{"compound": "AuCo3Zr8", "space_group": "#21", "method": "DFT (r2SCAN)", "nearest-neighbour Zr–Co distance [Å]": 2.65, "nearest-neighbour Co–Au distance [Å]": 2.75}